Computed values

According to PBE0-D3(BJ)//ωB97X-D3(BJ), gas-phase ligand exchange between WH$_3$Br$_2$ and BH$_3$ to form WH$_4$Br and BH$_2$Br (remark: not checked against measurements; strong spin-orbit coupling is left out) has a ΔH of reaction at 298 K of 66.8 kJ mol⁻¹.
According to a mean-field microkinetic model on optB88-vdW//rev-vdW-DF2 (worse than guessing on published processes), the CpRh(C2H4)2/purge/O$_2$/purge sequence for thermal Rh ALD on Rh(100) (doses: 10 Pa for 2 s then 100 Pa for 10 s, with 5 s purges) (remark: this model missed its lab check; the precursor already loosens a ligand as it lands; the model has no sink for the precursor's carbon, so any that stays limits growth; saturation is unsure, as dense layers rebuild the surface; no growth of Rh, with solid RhO2 favoured; that may be false, as this functional puts deposition too far uphill) has a net Rh gain per ALD cycle at a substrate temperature of 100 °C of 0.00 atoms/nm².
At the transition-state theory on HSE06-D3(BJ) on r2SCAN+rVV10 geometries level, one F atom on free-standing graphene with a four-atom hole (one C and its three neighbours) whose 6 rim atoms each carry one H (remark: not checked against measurements; only between two bound sites, not for getting free; leaving the opening costs more; rough, by a factor of ten or more; no tunnelling) shows a decadic logarithm of the rate coefficient in s⁻¹ for surmounting the through-sheet barrier from the landing site at 25 °C of -1.7 and a decadic logarithm of the rate coefficient in s⁻¹ for surmounting the through-sheet barrier from the landing site at 400 °C of 6.6.
According to r2SCAN with HSE06 band edges, Fe$_\text{Al}$ in cubic ordered In$_{0.25}$Al$_{0.75}$As in P$\bar{4}$3m (an ordered alloy) (remark: this method missed its lab check on levels) has a zero-phonon line energy E$_{ZPL}$ for capture of an electron by the defect with charge 0 of 1.09 eV, a structural relaxation energy after a defect of charge 0 captures an electron of 0.14 eV, a mean energy of the phonons coupled to electron capture by a center of charge 0 of 28 meV, a Huang–Rhys factor S (lower bound, electron capture, q = 0) of 5.1, a classical ΔE$_b$ for nonradiative electron capture at charge 0 of 1.58 eV and a FWHM at 300 K of the luminescence from electron capture by a centre of charge 0 of 0.21 eV.
According to hybrid DFT (HSE06), the V$_\text{Si}$-S$_\text{C}$ associate in 4H-silicon carbide (4H polytype, charge 0, spin 1, on the hexagonal site of C and the hexagonal site of Si, about Cs symmetry, nucleus: S with 3 Si at 2.16 to 2.17 Å, part of the defect, 3.04 Å from the atom with the most spin) (remark: the isotropic part lacks core polarization) has an isotropic component of the sulfur-33 hyperfine interaction of -7.93 MHz and a dipolar part T of the ³³S hyperfine tensor (A∥ = A$_{iso}$ + 2T) of 0.23 MHz.
According to ωB97M-V with measured sublimation enthalpies, the reaction W(C6H6)2(g) + 12 N2O(g) → W(s) + C6H6(g) + 6 CO2(g) + 3 H2(g) + 12 N2(g) (remark: this method missed its lab check) has a heat of reaction at 298 K (ΔH) of -38.68 eV.
At the DFT (r2SCAN) level, the Sn$_\text{In}$-C$_\text{As}$ associate in CuAu-type In$_{0.5}$Ga$_{0.5}$As (In and Ga in alternate (001) planes (the real alloy is mostly random), charge 0, Cs symmetry, local vibrational mode: the 2nd highest of 3) shows a fraction of the mode's kinetic energy localized on the defect's C atom of 0.94, a higher of the kinetic energy distribution (KED) fractions for the 2 gallium atoms 2.09 Å from the defect's carbon of 0.03, a squared amplitude of the normalised mass-weighted eigenvector on a Ga atom 2.09 Å from the defect C, smaller of 2 such values of 0.03 and a tilt of the defect C atom's oscillation direction away from the c-axis of 88 deg.
At the optB88-vdW//rev-vdW-DF2 level, scission of surface-bound (CH₃)₂NNH₂ into surface-bound N(CH₃)₂ and NH₂ on Mo(110) predosed with Cl to 8.0 atoms/nm² (supercell area of 1.12 nm²) (remark: the same calculation in rev-vdW-DF2 missed its lab check on clean surfaces' barriers; the layer rearranges into a higher form than its reference, and a lower one may exist; the barrier may be too high, as the path starts above the reactants' lowest state) shows a barrier height from the adsorbed reactant to the transition state of 0.88 eV.
According to transition-state theory on RPBE//r2SCAN+rVV10, the reaction O-NbF4* + H2O → O-NbF3(OH)* + HF (co-reactant's ligand exchange; following O-H* + NbF5 → O-NbF4* + HF; the grafted Nb is bonded to one O and one OH of the surface) on (101) surface of α-cristobalite SiO$_2$ with 4.9 Q³ silanols per nm² (1.63 nm² cell) (remark: r2SCAN+rVV10 missed its lab check on barriers; the products lie above the transition state) has a base-10 log of the elementary-step rate constant, in s⁻¹, from the adsorbed initial state at 400 °C of 7.2.
According to rev-vdW-DF2, the surface-bound H atom on a slab of RuAl(110) with Al and Ru in the top layer (1.3 H atoms/nm², most stable site) has a vertical position of H above the clean surface's outermost atoms of 0.98 Å, a distance from the hydrogen atom to its nearest ruthenium neighbor of 1.81 Å, a distance from the hydrogen atom to its nearest aluminum neighbor of 2.05 Å and a H Bader charge of -0.35 e.
At the PW6B95-D3(BJ)//ωB97X-D3(BJ) level, TaF$_5$ + GeH$_3$ → TaF$_4$ + GeH$_3$F (abstraction, gas phase) (remark: the same calculation in ωB97M-V missed its lab check on activation energies; the saddle lies below the separated products; strong spin-orbit coupling is left out) shows an activation enthalpy at 298 K relative to the separated reactants on the doublet surface of 27.8 kJ mol⁻¹.
According to DFT (PBEsol), a single Ag adatom on V(110) has a distance to the closest V atom at the transition state for the easiest surface hop of 2.58 Å, a height h at the TS of the most favorable hop, above the top atom of the clean surface of 2.15 Å, a Bader partial charge at the lowest-barrier hop's transition state of -0.39 e and an abs(m$_s$) of the adatom from Hirshfeld partitioning, saddle point of the lowest-barrier hop of 0.00 μ_B.
At the DFT (r2SCAN) level, a Ga atom (bonded to 4 O; 3.16 Å from the defect) at an O vacancy holding two H (charge 0; as two H on metals; the missing O was bonded to 4 In; nearest metals In at 2.1 Å, In at 2.2 Å, In at 2.3 Å, In at 2.4 Å and Ga at 3.2 Å) in non-crystalline In–Ga–Zn oxide with [In]:[Ga]:[Zn] = 4:1:1 (remark: not checked against measurements; a learned potential made the glass; with the core hole its sign may differ) shows an initial-state Ga 1s binding energy relative to the average for gallium in the defect-free film of -0.14 eV and an initial-state gallium 1s core-electron binding energy minus that of the same atom without the defect of -0.02 eV.
At the harmonic transition-state theory on rev-vdW-DF2 level, the elementary step SiH$_2$I$_2$* → SiH$_2$I* + I* on tetragonal MoSi$_2$(112) (Si termination) with CO pre-adsorbed at 9.7 per nm² (1.24 nm² cell) (remark: this method missed its lab check on clean surfaces' barriers; the layer has a lower arrangement that the search missed; the barrier may be too high, as the path starts above the reactants' lowest state; the surface itself rearranges; counts from the reactant's rearranged layer; the top may be too high, as its layer is in a higher form than the reactant's; may include a further rebuilding of the surface) shows a decadic logarithm of the reactive sticking coefficient at 300 °C in the absence of blocking by the layer of -17.7.
At the LAK on r2SCAN geometries level, a Ga atom (with a share of the trapped electrons; neighbours O at 1.88, 1.89 and 1.90 Å; nearest metal Ga at 2.51 Å; 2.52 Å from the defect) at interstitial H (charge -1; as a hydroxyl; nearest metals Zn at 2.5 Å, Ga at 2.5 Å, Ga at 2.5 Å, Ga at 2.6 Å and Ga at 2.8 Å) in amorphous ternary oxide containing gallium and zinc in a mole ratio of 5 to 1 (remark: such values missed their lab check; a learned potential made the glass; metals trap two of the electrons; includes a lasting rearrangement of the glass) shows a ⁷¹Ga quadrupole coupling C_Q (eQV_zz/h) of -24.0 MHz and an EFG asymmetry parameter η of 0.21.
According to LAK on r2SCAN geometries, an O atom (bonded to 3 In and 1 Ga at 1.85 to 2.34 Å) in amorphous ternary oxide containing indium and gallium in a mole ratio of 1 to 1 (defect-free, quenched sample 7) (remark: such values missed their lab check; a learned potential made the glass) has a ¹⁷O quadrupole coupling constant (C_Q) of -2.47 MHz.
According to hybrid DFT (HSE06), Mn$_\text{i}$ in cubic ordered AlSb$_{0.75}$As$_{0.25}$ in P$\bar{4}$3m (an ordered alloy) has a nearest-neighbor Mn-Al distance (charge state +2) of 2.84 Å, a nearest-neighbor Mn-Al distance (charge state +1) of 2.71 Å and a nearest-neighbor Mn-Al distance (charge state 0) of 2.76 Å.
At the DD-RSH-CAM level, O on F's site in rutile MgF2 in P42/mnm (remark: the carriers may be the host's own; a charge may not be stable; the host's gap may be too wide; this method missed its lab check) shows an ε(+1/+3) − E$_v$ of 3.23 eV and an E$_c$ − ε(+1/+3) of 10.99 eV.
According to rev-vdW-DF2, an ordered monolayer of the carboxylic acid C7H6O2 (R-COOH → RCOO* + H*, R = phenyl, H* on a surface anion) on bare α-Al2O3(1-102) (4.11 molecules per nm², 2 per cell) (remark: this kind of calculation missed its lab check) has a monolayer height, measured from the uncoated surface's highest atom to the molecules' highest atom with H omitted of 5.8 Å.
At the DFT (PBEsol) level, the band of the rock of CH3 bonded to Si (mixed with the antisymmetric Si-C stretch of CH3 bonded to Si; the 2nd highest in wavenumber of 3 such; 2 modes per cell) at the reacting site after the step O-H* + SiMe3(NMe2) → O-SiMe3* + HNMe2 on a-InGaZnO$_4$ terminated by OH at an areal density of 6.9 nm⁻² (1.2 nm² cell) (remark: not checked against measurements; one small patch, and a learned potential made the glass; the product may have lower forms; rough, from few k-points) shows an in-plane IR intensity per cell (x + y) of 31 km/mol.
According to PBEsol on r2SCAN+rVV10 geometries, a substrate-free TiO$_2$ film (tetragonal rutile, P42/mnm) with (001) orientation and 10 layers of cations (2×2 cell, with 8 HF taken up on each face per 84 Å² cell) (remark: not checked against measurements; these methods wrongly put other TiO2 phases below rutile) has a 0 K formation energy E$_f$ relative to bulk rutile (P42/mnm) and HF(g) of -266.4 meV per cation.
At the rev-vdW-DF2 level, Mn/graphene (single adatom) at 1.5% biaxial tension (remark: the same calculation in r2SCAN+rVV10 missed its lab check on metal adatoms) shows an adsorption energy relative to the free atom (negative = bound) of -0.296 eV.
At the hybrid DFT (HSE06) level, N on O's site in amorphous In-Ga-Zn oxide (In:Ga:Zn = 2:2:1) (mean over sites) (remark: a learned potential made the glass; not checked against measurements, and a related check on crystals missed; a single hole may be bound too weakly) shows an effective electron correlation energy (U) of 0.14 eV.
At the HSE06 band edges on the r2SCAN+rVV10 line-up level, a shorted capacitor of wurtzite Al0.67Sc0.33N (0001) on Pt(111) and under Zr-ended ZrN(111) (8 cation planes thick, ordered alloy with zigzag chains of the rarer cation, fcc Pt and rock-salt ZrN strained to fit the film, abrupt single-domain model, polarized toward the top interface) (remark: this method missed its lab check) shows an electron SBH at the interface on the tail side of the polarization vector of 2.02 eV, an electron injection barrier at the electrode to which the polarization points of 0.74 eV, a hole barrier height for polarization directed away from the interface of 1.90 eV and a hole injection barrier at the electrode to which the polarization points of 3.18 eV.